| Formula | Symmetry | Theory | Volume [Å³ per atom] |
|---|---|---|---|
| YSc$_{3}$O$_{6}$ | Ia-3 | r2SCAN | 13 |
| Sr4Fe3O10 | I4/mmm | r2SCAN | 12 |
| CdGaON | Pca21 | r2SCAN | 13 |
| HfTa$_{3}$C$_{4}$ | Pm-3m | r2SCAN | 11 |
| ReAlGe | I4mm | r2SCAN | 14 |
| ScMnGe2 | Pbam | r2SCAN | 17 |
| In$_{15}$RhGe$_{16}$Te$_{48}$ | P312 | r2SCAN+rVV10 | 32 |
| Pd$_{15}$SnB$_{8}$ | Cm | r2SCAN | 13 |